First-principles data

r2SCAN meta-GGA run on tetragonal Hf2Ba2Ge3O12 (I41/acd) finished: formation energy = -2.7 eV per atom
r2SCAN meta-GGA run on YBeSi (P63/mmc) finished: formation energy = -0.7 eV per atom
r2SCAN+rVV10 run on triclinic Al3Ga2Sb3Te3 (P1) finished: formation energy = -0.3 eV per atom
r2SCAN+U run on Tl2VO3 (P21/m) finished: formation energy = -1.7 eV per atom